Within PET-OMat-S (machine-learned potential), TaNiCo4 (space group F-43m, #216) (remark: without LO-TO splitting) is found to have a highest optical phonon frequency at Γ of 383 cm^-1.
Within optB88-vdW, La2S2Te (space group Immm, #71) is found to have an average volume per atom of 36.2 Å³/atom.
ordered Hf0.5Zr0.5SiAs (space group P4mm, #99) was studied in SevenNet-l3i5 (machine-learned potential), where its Hill shear modulus equals 69.08 GPa, its polycrystalline Young's modulus (Hill) equals 175.4 GPa, its c11 equals 203.4 GPa, its c12 equals 105.8 GPa, its c13 equals 76.31 GPa and its c33 equals 217.0 GPa.
ordered Cd0.25Zn0.75Se (space group P-4m2, #115) ((110) in-plane biaxial strain of +1.5%) was studied in PBEsol (remark: without LO-TO splitting), where its highest optical phonon frequency at Γ equals 228 cm^-1.